First-principles data

Within hybrid DFT (HSE06), substitutional copper on the silver site in AgAu3 in Cmmm, No. 65 (1/8 substitution) is found to have a N(E) within ~0.4 eV of EF of 0.226 states/eV per atom.